Simulation summary

| Formula | Case | Method | Remark | Log10 of the rate of crossing the barrier in s⁻¹ (from the gas at 1 Torr, per free site, 100 °C) | Log10 of the rate of crossing the barrier in s⁻¹ (from the gas at 1 Torr, per free site, 200 °C) | Log10 of the rate of crossing the barrier in s⁻¹ (from the gas at 1 Torr, per free site, 300 °C) | Log10 of the rate of crossing the barrier in s⁻¹ (from the gas at 1 Torr, per free site, 400 °C) | Log10 of the rate constant of crossing the barrier in s⁻¹ (from the adsorbed state, 100 °C) | Log10 of the rate constant of crossing the barrier in s⁻¹ (from the adsorbed state, 200 °C) |
|---|---|---|---|---|---|---|---|---|---|
| α-cristobalite SiO2(101) with 4.9 single silanols per nm² | reaction Si-O-H* + SiCl4 → Si-O-SiCl3* + HCl (next cycle's ligand exchange; following O-H* + SiCl4 → O-SiCl3* + HCl and then O-SiCl3* + H2O → O-SiCl2(OH)* + HCl and then O-SiCl2(OH)* + H2O → O-SiCl(OH)2* + HCl and then O-SiCl(OH)2* + H2O → O-Si(OH)3* + HCl; the grafted Si is bonded to one O of the surface), 1.63 nm² cell | transition-state theory on HSE06-D3(BJ)//r²SCAN+rVV10 with a CCSD(T) cluster correction | r2SCAN+rVV10 missed its lab check on barriers; a higher saddle may lie on the way | -5.9 | -4.5 | -3.5 | -2.8 | -0.8 | 1.8 |